DFT results

When Pt₃Pd₂Ni₃Si₄ in Pm is calculated with PBE, the density of states within about 0.4 eV of the Fermi energy is 0.212 states/eV per atom.
When a neutral Ge-on-Sn antisite (GeSn) in ordered Si₀.₅Ge₀.₃₇₅Sn₀.₁₂₅ in Cm (32-atom supercell, referenced to the pure elements) is calculated with PBE (remark: doubtful: it includes the strain energy of another functional's geometry), the formation enthalpy is -0.62 eV.
We ran PET-OMAD-S (machine-learned potential) on ordered In₀.₅Ga₀.₅S₀.₅Te₀.₅ in Pmn2₁ and found that its formation energy from the elements is -0.37 eV atom⁻¹.
We ran PBE on a Hf₂TiCN₂(010) slab in Imm2 (thickness t = 9.0 Å) and found that its density of states within about 0.2 eV of the Fermi energy is 0.288 states/eV per atom.
When a neutral vacant N site (VN) (site 1 of 2) in beta-germanium nitride in P6₃/m (N-rich environment, 28 atoms per supercell) is calculated with LDA (remark: doubtful: it includes the strain energy of another functional's geometry), the formation enthalpy is 3.17 eV.
We ran PET-OMAD-S (machine-learned potential) on InGa₂As₂Sb in P3m1 and found that its bulk modulus K is 54 GPa.
When a freestanding sheet of Zn₂PBr is calculated with r2SCAN (remark: doubtful), the VBM depth below vacuum is 4.40 eV.
When a neutral vacant S site (VS) (next to 3 Sn) in ZrSn₃S₈ in R3̄m (24-atom supercell, referenced to the pure elements) is calculated with LDA (remark: doubtful: it includes the strain energy of another functional's geometry), the formation enthalpy is 1.34 eV.
We ran r2SCAN on ordered Ge₀.₅Si₂.₅N₄ in Pm and found that its calculated largest energy gap near the Fermi level is 4.515 eV and its calculated electronic gap between occupied and empty levels is 4.515 eV.
We ran PBEsol on a ScZnAlO₄(112̄0) slab in R3m (thickness t = 6.5 Å) and found that its calculated minimum direct band gap is 2.622 eV.
When a neutral vacant Mg site (VMg) in spinel magnesium gallate in Fd3̄m (28-atom supercell, referenced to the pure elements) is calculated with revPBE (remark: doubtful: it includes the strain energy of another functional's geometry), the formation enthalpy is 8.40 eV.
When the (100) surface of Pb2SnSeTe2 in Imm2 (6.7 Å film) is calculated with r2SCAN, the electron affinity is 4.26 eV.
When a neutral Ge vacancy (next to 2 Ge, 3 Si and 5 W) in WGeSi in Amm2 (24-atom cell, from the pure elements) is calculated with PBE (remark: doubtful: it includes the strain energy of another functional's geometry), the formation enthalpy is 1.30 eV.
We ran PBEsol on an ordered Ta₀.₅Nb₀.₅(110) slab in Pm3̄m (thickness t = 13.9 Å) and found that its work function is 4.71 eV.
We ran HSE06@PBE on an ordered GaAs₀.₅P₀.₅(010) slab in Cm (thickness t = 11.7 Å) and found that its electron affinity is 3.67 eV.
We ran revPBE on a substitutional Mg impurity at the Al site (MgAl) in ordered In₀.₅GaAl₀.₅O₃ in R3 (1/4 substitution) (remark: doubtful: it includes the strain energy of another functional's geometry) and found that its substitution energy E_sub is 2.71 eV.
Experiment gives Cu3Al (phase not stated) a formation enthalpy of -16.8 kcal/mol, or -0.182 eV/atom (298 K). We ran PBEsol on D0a Cu₃Al and found that its formation energy from the elements is -0.20 eV atom⁻¹.
When a freestanding sheet of germanium monoxide (GeO) in P4/nmm (5-layer) is calculated with rev-vdW-DF2, the cleavage energy Ecl is 0.50 J m-2.
In experiments on SnO (P4/nmm), the electron affinity is 3.8 eV (printed film about 4 nm thick, UPS). We ran r²SCAN+rVV10 on a freestanding sheet of tin monoxide (SnO) in Pmn2₁ (3-layer) and found that its electron affinity is 3.24 eV.
When a hexagonal cadmium sulfide(101̄0) slab (thickness t = 14.3 Å) is calculated with PBEsol, the avg. NN distance rNN is 2.479 angstrom, the z_max − z_min of the slab's atomic positions is 12.31 angstrom and the min. internuclear distance is 2.400 angstrom.
We ran LDA on La2AlGaO6 in R-3 and found that its calculated E_gap is 4.31 eV.
We ran r²SCAN+SOC on the (110) surface of molybdenum (Mo) in Im3̄m (thickness t = 11.2 Å) and found that its density of states within about 0.2 eV of the Fermi energy is 0.728 states/eV per atom.
When a substitutional Cu impurity at the Hg site (CuHg) in Mg₂HgSeTe₂ in I4̄m2 (1/5 substitution) is calculated with PBEsol, the a is 4.419 angstrom, the lattice constant c is 18.73 angstrom, the average distance from the impurity site to the 4 nearest atoms is 2.545 angstrom and the ΔV/V (per-atom volumes) is -2.213 %.
We ran PBEsol on a MnCo(112̄0) slab in P6̄m2 (thickness t = 6.1 Å) (remark: doubtful) and found that its work function is 4.17 eV.